Simulation summary

Within r²SCAN, tetragonal Ca₂Pd₄AgSb₃ (space group P4̄m2) is found to have a ΔE_f of -0.71 eV per atom. BaSr3Pd (space group Cmmm) was studied in r2SCAN+rVV10, where its ΔE_f equals -0.27 eV per atom. Within r²SCAN, monoclinic Ca₄Ni₂Ga₃ (space group C2/m) is found to have a ΔE_f of -0.39 eV per atom. Within r²SCAN, CuMnSe4 (space group P21/c) is found to have a ΔE_f of -0.38 eV per atom. Within r²SCAN, monoclinic Y₅TaN₆ (space group C2/m) is found to have a ΔE_f of -1.83 eV per atom. tetragonal Ti₄WGe₃ (space group I4/mcm) was studied in r²SCAN, where its ΔE_f equals -0.62 eV per atom. Within r2SCAN+U, Li3Fe2HP4O14 (space group P-1) is found to have a ΔE_f of -2.30 eV per atom. Within r2SCAN+rVV10, KLaGeSe4 (space group P21) is found to have a ΔE_f of -1.38 eV per atom. Within r²SCAN, rhombohedral Ti₂Ru₃Sb₂ (space group R3m) is found to have a ΔE_f of -0.65 eV per atom. triclinic Zr₆CuO (space group P1̄) was studied in r²SCAN, where its ΔE_f equals -0.72 eV per atom. I-copper(I) tetrathiomolybdate was studied in r2SCAN+rVV10, where its ΔE_f equals -0.52 eV per atom. Within r2SCAN+rVV10, orthorhombic La₂GaTe (space group Cmcm) is found to have a ΔE_f of -1.25 eV per atom. tetragonal Ca₄YPd₅ (space group P4/mmm) was studied in r²SCAN, where its ΔE_f equals -0.72 eV per atom. RbKPuCl6 (space group P-31c) was studied in r2SCAN+rVV10, where its ΔE_f equals -2.24 eV per atom. rhombohedral K₅AgBi₂ (space group R3̄m) was studied in r2SCAN+rVV10, where its ΔE_f equals -0.45 eV per atom. hexagonal Zr₅SiBi₃ (space group P6₃/mcm) was studied in r²SCAN, where its ΔE_f equals -0.61 eV per atom. Within r2SCAN+U, triclinic In₂USnBr₈ (space group P1̄) is found to have a ΔE_f of -1.12 eV per atom. Within r2SCAN+rVV10, monoclinic Tl₃Y₂BiS₆ (space group C2/m) is found to have a ΔE_f of -1.33 eV per atom. tetragonal Y₂Pt₄InGe₃ (space group P4̄m2) was studied in r²SCAN, where its ΔE_f equals -0.92 eV per atom. tetragonal VRh₅Zn₄ (space group P4/mmm) was studied in r²SCAN, where its ΔE_f equals -0.47 eV per atom. Within r²SCAN, rhombohedral SrRhIr₂Ga₄ (space group R3̄m) is found to have a ΔE_f of -0.60 eV per atom. Within r²SCAN, orthorhombic ZrTaAs (space group Pnma) is found to have a ΔE_f of -0.89 eV per atom. orthorhombic Cs₂VAt₅ (space group Fmm2) was studied in r2SCAN+rVV10, where its ΔE_f equals -0.99 eV per atom. Within r²SCAN, monoclinic Sr₂ZnRuO₆ (space group C2/m) is found to have a ΔE_f of -2.07 eV per atom.